First-principles data

r2SCAN+rVV10 run on isolated slab with 5 metal-atom layers built from bulk P42/nmc HfO2 in the (101) orientation, hkl in the 3.6 × 3.6 × 5.2 Å cell setting, NH-for-O substitution at 2 per 45 Å² on each face (remark: not checked against measurements; it may have no barrier to the lower form; only metastable) finished: change from the bulk in the spacing between cation layers 1 and 2 (counted from the surface, mean of both faces) = -1.4 %, change from the bulk in the spacing between cation layers 2 and 3 (counted from the surface, mean of both faces) = -0.2 %
DD-PBE0 run on fluorine-on-oxygen substitutional defect in InGaZnO4 (amorphous, 3 K/ps cooling) (remark: a learned potential made the glass; not checked against measurements; some sites trap no further electrons; some of its traps are shallow in r2SCAN, and may ionise in a larger cell) finished: standard deviation over sites of the transition level (+1/-1) = 0.24 eV
RPBE run on Σ33 [1-10](441) symmetrical tilt grain boundary in face-centered cubic aluminum (remark: the same calculation in r2SCAN missed its lab check) finished: grain boundary energy = 0.451 J/m²
HSE06 ΔSCF on r2SCAN+rVV10 geometries run on α-cristobalite SiO2(101) with 4.9 F per nm², C atom (bonded to 3 H and Al; one of 2 alike) of intact adsorbed AlMe2Cl, coverage 0.61 per nm² (remark: its lab check passed, but had no case like this) finished: core-level C 1s binding energy (from the vacuum level of the adsorbate-free surface, calibrated to one measured line) = 289.13 eV